{"formula": "Na2HoPuTe4", "sg": "P2/m", "xc": "r2SCAN+rVV10", "E_f [eV/atom]": -1.46}
{"formula": "Pb1 Se3", "sg": "P2₁/m, no. 11", "xc": "r2SCAN+rVV10", "B/G ratio": 1.75, "speed of sound (longitudinal) [km/s]": 2.37, "transverse sound velocity [km/s]": 1.35, "Debye velocity [km/s]": 1.50, "T_Debye [K]": 144, "theoretical minimum κ_L [W m-1 K-1]": 0.30}